Calculated properties

Task: estimate the HSE12 result for TaTi(100) (#65) (slab thickness = 4.6 Å) (remark: doubtful: it includes the strain energy of another functional's geometry).
Answer: surface energy γ 2.35 J/m2

Q: What does r2SCAN give for a selenium-for-bromine substitution (next to 2 Lu) in a sheet of ScLuS2Br2 (1-in-12 replacement)?
A: The electron affinity (EA) is 6.09 eV.

Task: estimate the HSE03 result for Sc4Ge2Sb (#122).
Answer: DOS within ~0.4 eV of EF 0.686 states/eV per atom

Q: What does r²SCAN+SOC give for BaPd2Al5 (Immm)?
A: The DOS within ~0.2 eV of EF is 0.311 states/eV per atom.

Q: What does PET-OMat-S (machine-learned potential) give for S substituting for N (next to 1 Hf, 1 Ti and 4 Zr) in Hf2ZrTiN4 (P4mm) (1 in 16)?
A: The substitution energy is 2.90 eV.

Task: estimate the r2SCAN result for WZnSrBaO6 (#216).
Answer: length of lattice vector a 8.039 Å

Task: estimate the HSE06 result for a neutral palladium-on-tin antisite (site 3 of 3) in Sn4InPd3Sr2 (#115) (simulation box of 30 atoms).
Answer: DOS within ~0.4 eV of EF 0.380 states/eV per atom

Q: What does HSE06 give for a phosphorus-for-silicon substitution (site 1 of 2) in keatite (silica) (1-in-12 replacement) (remark: doubtful: it includes the strain energy of another functional's geometry)?
A: The substitution energy is 6.31 eV.